Ga2AlBAs4 [P-42m] | SCAN+rVV10 | theoretical width of the largest electronic gap close to E_F: 0.726 eV | theoretical occupied-unoccupied gap: 0.726 eV
cinnabar-type HgSe, Cl substituting for Se (Cl_{Se}), 1 of 12 replaced | rev-vdW-DF2 | theoretical width of the largest electronic gap close to E_F: 0.376 eV | theoretical occupied-unoccupied gap: 0.000 eV [measured: undoped HgSe (F-43m): band gap 0.0 eV (zero-gap material)]
Rb2CdNiF6 [Fm-3m] | BEEF-vdW (remark: not the ground state) | theoretical width of the largest electronic gap close to E_F: 1.620 eV | theoretical occupied-unoccupied gap: 1.620 eV
Zr2TiGeO8 [C2/m] | DD-RSH-CAM | theoretical width of the largest electronic gap close to E_F: 4.313 eV | theoretical occupied-unoccupied gap: 4.313 eV
ordered Ga0.875Al0.125As [Fmm2], Ti substituting for Ga (Ti_{Ga}) (site 1 of 3), 1 of 21 replaced | DFT (PBEsol) (remark: doubtful) | theoretical width of the largest electronic gap close to E_F: 0.664 eV
ordered Ge0.625Si0.375 [P-4m2], neutral Si on the Ge site (Si_{Ge}) (site 1 of 3), calculated in a cell of 32 atoms | TPSS | theoretical width of the largest electronic gap close to E_F: 0.425 eV | theoretical occupied-unoccupied gap: 0.425 eV
GaIn3N2As2 [Cm], neutral In vacancy (V_{In}) (next to 1 N), calculated in a cell of 48 atoms | r²SCAN50 (remark: doubtful) | theoretical width of the largest electronic gap close to E_F: 1.200 eV | theoretical occupied-unoccupied gap: 1.200 eV | total magnetic moment per cell: 1 μ_B
PdMg2O4 [Cmmm], S substituting for O (S_{O}) (4-fold site), 3.12% S doping | HSE06 hybrid DFT | theoretical width of the largest electronic gap close to E_F: 3.034 eV | theoretical occupied-unoccupied gap: 3.034 eV